Computed values

At the r²SCAN+rVV10 level, a 5-layer stack of BN in Ab Ba Ab Ba Ab stacking (sites lettered from the bottom, anions in capitals) (remark: not checked against measurements) shows a mean electrostatic potential at layer 5's atoms minus layer 4's (from the bottom) of -26.2 mV and an electron transfer upward from layer 4 to layer 5 of 0.17 ×10¹² cm⁻².
At the r²SCAN+rVV10 level, a 5-layer stack of WS2 in AbA CaC AcA CaC AbA stacking (sites lettered from the bottom, anions in capitals) (remark: not checked against measurements) shows a mean electrostatic potential at layer 5's atoms minus layer 4's (from the bottom) of -60.5 mV and an electron transfer upward from layer 4 to layer 5 of 1.71 ×10¹² cm⁻².